Crystal & Case & Theory & Remark & Result \\
\hline
m-hafnium(IV) oxide & pair made of a N-for-O substitution and an O vacancy (N_O–V_O), O sites: CN = 4 to Hf, d_avg = 2.20 Å, and CN = 3 to Hf, d_avg = 2.08 Å, M = 1 μB (q = +2), 0 μB (q = +1), metastable at q = +2 & HISS + one-dimensional multiphonon theory with HSE06 coupling & one charge is never the lowest (negative U); the host also self-traps holes; such values missed their lab check badly, and real capture can be far faster & direct multiphonon capture cross-section at 300 K (hole capture at charge +1) 1.4e-17 cm² \\
α-cristobalite SiO2(101) surface with 4.9 single silanol groups per nm² & band of the O-H stretch of OH bonded to Hf (the 2nd highest in wavenumber of 3 such; one mode per cell) at the reacting site before the step Hf-O-H* + Hf(NMe2)4 → Hf-O-Hf(NMe2)3* + HNMe2 (earlier: HfCl4 binds at O-H and loses Cl as HCl, then H2O replaces the grafted group's Cl with OH, releasing HCl (three times)), A_cell = 1.6 nm² & rev-vdW-DF2 & not checked against measurements & infrared intensity (per cell, field normal to the surface) 0.9 km/mol \\
reaction Ni(iPr-dad)2* → Ni(CH3CH(CH3)NCHCHNC(CH3)CH3)(iPr-dad)* + H* on Al/Ni-terminated NiAl(110) precovered with 1.8 CH3CH(CH2)CH3 per nm² & 1.64 nm² cell, iPr-dad: 1,4-diisopropyl-1,4-diazabutadiene & r2SCAN+rVV10//rev-vdW-DF2 & the same calculation in rev-vdW-DF2 missed its lab check on clean surfaces' barriers; any barrier to entering the layer is left out & energy of the transition state relative to the gas-phase reactant -0.42 eV \\
2×1-reconstructed (100) face of germanium with one hydrogen atom chemisorbed on every dimer atom & band of the antisymmetric Si-C stretch of CH3 bonded to Si (mixed with the rock of CH3 bonded to Si; 2 modes per cell) at the reacting site after the step Ge-H* + SiMe3(NMe2) → Ge-SiMe3* + HNMe2, A_cell = 1.3 nm² & PBEsol & the product may have lower forms & harmonic wavenumber (intensity-weighted mean) 671 cm-1 \\